{"compound": "(01-12) InF3 surface", "system": "reaction In* + 3 F* + 2 Hacnac(g) → In vacancy + InF(acnac)2(g) + 2 HF(g) (acnac = 4-iminopent-2-en-2-olate) at a top In atom (originally bonded to 6 F), 1.17 nm² cell", "method": "HSE06-D3(BJ)//r2SCAN+rVV10", "remark": "r2SCAN+rVV10 missed its lab check on which materials etch", "energy of the overall reaction per atom removed [eV]": 3.57}
{"compound": "amorphous ZrF4", "system": "reaction Zr* + 4 F* + 3 Ga(NMe2)3(g) → Zr vacancy + ZrF(NMe2)3(g) + 3 GaF(NMe2)2(g) at a top Zr atom (originally bonded to 6 F), 1.39 nm² cell", "method": "RPBE//r2SCAN+rVV10", "remark": "r2SCAN+rVV10 missed its lab check on which materials etch; one site of one small amorphous model", "energy of the overall reaction per atom removed [eV]": 2.45}
{"compound": "fluorinated m-ZrO2(-111), F areal density 18.0 × 10¹⁴ cm⁻²", "system": "reaction Zr* + 4 F* + 4 CH4(g) → Zr vacancy + Zr(CH3)4(g) + 4 HF(g) at a top Zr atom (originally bonded to 6 F; already out on the surface, 6.4 Å from its lattice site), in a rebuilt form of the surface, 1.33 nm² cell", "method": "r2SCAN+rVV10", "remark": "this method missed its lab check on which materials etch; the surface has many rebuilt forms, and lower ones may exist; the surface is metastable, as it has a lower form", "energy of the overall reaction per atom removed [eV]": 12.54}
{"compound": "bare Cu2O(111)", "system": "reaction Cu* + HCl(g) + PMe3(g) → Cu vacancy holding 1 H + CuCl(PMe3)(g) at a top Cu atom (originally bonded to 1 O), 1.24 nm² cell", "method": "r2SCAN+rVV10", "remark": "not checked against measurements; its electronic state is in doubt", "energy of the overall reaction per atom removed [eV]": -1.01}